DFT results

A N antisite on the Al site (NAl) in wurtzite aluminum nitride (space group P6<sub>3</sub>mc) (spin-1/2 center with charge +3, near-Cs symmetry) was studied in PBEsol on HSE06 geometries, where its net spin on all the Al atoms equals 0.03 electrons and its net spin on all the N atoms equals 0.97 electrons. Within HSE06, substitutional C on the O site adjacent to the O vacancy (CO–VO) in alpha-aluminum oxide (space group R-3c) (q = +1, S = 1/2, approximately C1 symmetry) is found to have a net spin on all the Al atoms of 0.09 electrons, a net spin on all the C atoms of 0.75 electrons and a net spin on all the O atoms of 0.16 electrons. Within r2SCAN on HSE06 geometries, substitutional Al on the Si site adjacent to interstitial F (Al<sub>Si</sub>–F<sub>i</sub>) in alpha-quartz silica (space group P3<sub>2</sub>21) (q = -1, S = 1/2, approximately C1 symmetry) is found to have a net spin on all the Al atoms of 0.00 electrons, a net spin on all the F atoms of 0.25 electrons, a net spin on all the O atoms of 0.76 electrons and a net spin on all the Si atoms of -0.01 electrons.